| formula | functional | remark | work of separation [J/m²] |
|---|---|---|---|
| Σ15 (5-12)[11-2] symmetric tilt grain boundary in CsCl-type RuAl | DFT (r2SCAN) | not checked against measurements | 3.70 |